## MgO, rhenium substituting for magnesium (Re_Mg), charge state -1
r²SCAN results
remark: such values missed their lab check, which had only other elements; the frozen core may make Mg's shifts 10 to 20% too large
initial-state chemical shift of the Mg 2p binding energy with respect to the defect-free host, averaged over 9 atoms located 2.9 Å from the center of the defect: -0.35 eV
initial-state chemical shift of the Mg 2p binding energy with respect to the defect-free host, averaged over 6 atoms located 4.2 Å from the center of the defect: -0.47 eV